DFT results

Crystal & Space group & Method & Average Fe-site bond length (6 nearest neighbors) [Å] \\
\hline
NaLiFe$_{2}$O$_{4}$ & P2/m, #10 & DFT (PBE) & 2.019 \\
FePb2TaO6 & C2/m & r2SCAN meta-GGA & 2.031 \\